First-principles data

TiHfSi (P4/nmm, #129) by r²SCAN+rVV10 → ΔEf -0.79 eV/atom
PtNiCoSc₃ (I4/mmm, #139) by DFT-HSE06 (remark: doubtful) → ΔEf -0.86 eV/atom
CsKPdH2 (I4mm) by RPA@r²SCAN → ΔEf -0.27 eV/atom
CuC₂P₃ (Cmcm, #63) by DFT (LDA) → ΔEf 0.84 eV/atom